- pristine RuAl(110), surface Ru atom (bonded to 6 Al and 4 Ru, and to 2 Cl and Mo of the adsorbate; 0.4 Å above the adsorbate-free surface's top heavy atom) beside intact adsorbed MoOCl4, coverage = 1.00/nm2: r2SCAN+rVV10 (remark: at best metastable, as a reacted form is lower) shortest bond length Ru-Al 2.59 Å, longest bond length Ru-Al 2.84 Å, shortest bond length Ru-Ru 2.91 Å, longest bond length Ru-Ru 3.25 Å, bond length Ru-Cl (to the adsorbate) 2.49 Å, bond length Ru-Mo (to the adsorbate) 2.78 Å